Simulation summary

Sr2MgCu3Ge4 in P-4m2 by r2SCAN (remark: metallic, and in good metals electrons carry most of the heat) => ratio of bulk to shear moduli (K/G) 1.83, compressional wave velocity 4.59 km s⁻¹, S-wave velocity V_S 2.58 km s⁻¹, v_m 2.87 km s⁻¹, Θ_D 318 K, glass limit of κ_lat 0.75 W/(m K)